Au2GeSb [Pmmn], (100) surface, 12.5 Å film by r2SCAN meta-GGA => average nearest-neighbour interatomic distance 2.685 Å, film thickness t from the outermost nuclear positions 10.54 Å, minimum atomic pair distance r_min 2.590 Å
Rb2YScS4(11-20) surface [#164], 3.9 Å thick by HSE06 hybrid DFT => average nearest-neighbour interatomic distance 2.716 Å, film thickness t from the outermost nuclear positions 2.652 Å, minimum atomic pair distance r_min 2.456 Å
Sr2Ni3(110) surface [#64], 6.7 Å thick by r2SCAN meta-GGA => average nearest-neighbour interatomic distance 2.533 Å, film thickness t from the outermost nuclear positions 6.412 Å, minimum atomic pair distance r_min 2.291 Å
MnVSb2O8 [Cmmm], (100) surface, 9.7 Å film by r2SCAN meta-GGA => average nearest-neighbour interatomic distance 1.898 Å, film thickness t from the outermost nuclear positions 8.693 Å, minimum atomic pair distance r_min 1.683 Å
RuIrCuAl(110) surface [#99], 8.1 Å thick by r2SCAN meta-GGA => average nearest-neighbour interatomic distance 2.475 Å, film thickness t from the outermost nuclear positions 6.463 Å, minimum atomic pair distance r_min 2.413 Å
CsK2Br3 [Immm], (010) surface, 10.3 Å film by HSE06 hybrid DFT => average nearest-neighbour interatomic distance 3.384 Å, film thickness t from the outermost nuclear positions 7.146 Å, minimum atomic pair distance r_min 3.330 Å
RuNi2Cu(110) surface [#123], 5.4 Å thick by r2SCAN meta-GGA => average nearest-neighbour interatomic distance 2.462 Å, film thickness t from the outermost nuclear positions 3.582 Å, minimum atomic pair distance r_min 2.440 Å
Li2PdI6 [#162], 2D form, 1 monolayer by HSE06+D3 => average nearest-neighbour interatomic distance 2.732 Å, thickness between the outermost atoms 3.154 Å, a 7.062 Å
CoNi4(110) surface [#87], 11.6 Å thick by r2SCAN meta-GGA => average nearest-neighbour interatomic distance 2.395 Å, film thickness t from the outermost nuclear positions 10.65 Å, minimum atomic pair distance r_min 2.343 Å
MoIr3Al2(110) surface [#123], 4.1 Å thick by r2SCAN meta-GGA => average nearest-neighbour interatomic distance 2.557 Å, film thickness t from the outermost nuclear positions 2.261 Å, minimum atomic pair distance r_min 2.546 Å
W3Cr2(001) surface [#123], 7.6 Å thick by r2SCAN meta-GGA => average nearest-neighbour interatomic distance 2.556 Å, film thickness t from the outermost nuclear positions 5.703 Å, minimum atomic pair distance r_min 2.537 Å
GaB2P3 [Imm2], (100) surface, 6.7 Å film by HSE06 hybrid DFT => average nearest-neighbour interatomic distance 2.001 Å, film thickness t from the outermost nuclear positions 5.590 Å, minimum atomic pair distance r_min 1.920 Å
monoclinic Lu2O3(100) surface [#12], 17.9 Å thick by HSE06 hybrid DFT => average nearest-neighbour interatomic distance 2.179 Å, film thickness t from the outermost nuclear positions 16.99 Å, minimum atomic pair distance r_min 2.124 Å
ordered Sn0.5Ge0.5Se [#11], 2D form, 1 monolayer by r2SCAN+rVV10 => average nearest-neighbour interatomic distance 2.595 Å, thickness between the outermost atoms 2.987 Å, a 3.988 Å, cell length b 9.009 Å
Ni2Al2Se5 [#164], 2D form, 1 monolayer by r2SCAN+rVV10 (remark: not the ground state; doubtful) => average nearest-neighbour interatomic distance 2.395 Å, thickness between the outermost atoms 12.06 Å, a 3.694 Å
ErFe2Si2(100) surface [#139], 3.9 Å thick by DFT (PBEsol) => average nearest-neighbour interatomic distance 2.393 Å, film thickness t from the outermost nuclear positions 2.584 Å, minimum atomic pair distance r_min 2.315 Å
FeIr2Pt(100) surface [#119], 3.8 Å thick by DFT (PBEsol) => average nearest-neighbour interatomic distance 2.517 Å, film thickness t from the outermost nuclear positions 2.480 Å, minimum atomic pair distance r_min 2.476 Å
VCu2 [I4/mmm], (110) surface, 8.8 Å film by r2SCAN meta-GGA => average nearest-neighbour interatomic distance 2.476 Å, film thickness t from the outermost nuclear positions 7.039 Å, minimum atomic pair distance r_min 2.399 Å
SrTiN2, thin film exposing the (100) face, about 10 Å thick, with zirconium in place of the outermost titanium by DFT (PBEsol) => average nearest-neighbour interatomic distance 2.074 Å, thickness between the outermost atoms 8.002 Å, nearest-neighbor distance between a substituted site and the rest of the film 1.937 Å
Pb2Sn4S3Se3 [P-3m1], (10-10) surface, 7.2 Å film by r2SCAN meta-GGA => average nearest-neighbour interatomic distance 2.707 Å, film thickness t from the outermost nuclear positions 6.358 Å, minimum atomic pair distance r_min 2.623 Å
Sc2Ni2In, thin film exposing the (100) face, ≈7-Å-thick layer with the outermost Ni substituted by Fe, indices in the ordered crystal's lattice basis by DFT (PBEsol) => average nearest-neighbour interatomic distance 2.538 Å, thickness between the outermost atoms 5.801 Å, nearest-neighbor distance between a substituted site and the rest of the film 2.392 Å
CaYCu2Ge2 [P-3m1], (11-20) surface, 8.4 Å film by r2SCAN meta-GGA => average nearest-neighbour interatomic distance 2.567 Å, film thickness t from the outermost nuclear positions 6.277 Å, minimum atomic pair distance r_min 2.364 Å
LaPdAuIn(11-20) surface [#160], 9.4 Å thick by r2SCAN meta-GGA => average nearest-neighbour interatomic distance 2.824 Å, film thickness t from the outermost nuclear positions 7.212 Å, minimum atomic pair distance r_min 2.693 Å
CaZn2P2(10-11) surface [#164], 9.2 Å thick by r2SCAN meta-GGA => average nearest-neighbour interatomic distance 2.464 Å, film thickness t from the outermost nuclear positions 8.903 Å, minimum atomic pair distance r_min 2.305 Å
Li2CaI4(110) surface [#12], 17.3 Å thick by HSE06 hybrid DFT => average nearest-neighbour interatomic distance 2.775 Å, film thickness t from the outermost nuclear positions 16.92 Å, minimum atomic pair distance r_min 2.623 Å
Rh3CoGa4 [P4/mmm], (110) surface, 6.3 Å film by r2SCAN meta-GGA => average nearest-neighbour interatomic distance 2.528 Å, film thickness t from the outermost nuclear positions 4.398 Å, minimum atomic pair distance r_min 2.438 Å
BaAlSiF(100) surface [#129], 16.8 Å thick by r2SCAN meta-GGA => average nearest-neighbour interatomic distance 2.545 Å, film thickness t from the outermost nuclear positions 15.04 Å, minimum atomic pair distance r_min 2.430 Å
Mg2YPd4Al(11-20) surface [#166], 11.3 Å thick by r2SCAN meta-GGA => average nearest-neighbour interatomic distance 2.645 Å, film thickness t from the outermost nuclear positions 9.352 Å, minimum atomic pair distance r_min 2.565 Å
V4Au2CN(10-10) surface [#164], 5.0 Å thick by r2SCAN meta-GGA (remark: doubtful) => average nearest-neighbour interatomic distance 2.146 Å, film thickness t from the outermost nuclear positions 3.947 Å, minimum atomic pair distance r_min 1.953 Å
RuIrCu(001) surface [#129], 10.8 Å thick by r2SCAN meta-GGA => average nearest-neighbour interatomic distance 2.552 Å, film thickness t from the outermost nuclear positions 8.791 Å, minimum atomic pair distance r_min 2.498 Å
Ni2Cu4Al(11-20) surface [#160], 5.1 Å thick by r2SCAN meta-GGA => average nearest-neighbour interatomic distance 2.395 Å, film thickness t from the outermost nuclear positions 4.301 Å, minimum atomic pair distance r_min 2.322 Å
LaRuSi2(010) surface [#11], 6.1 Å thick by r2SCAN meta-GGA => average nearest-neighbour interatomic distance 2.566 Å, film thickness t from the outermost nuclear positions 4.182 Å, minimum atomic pair distance r_min 2.312 Å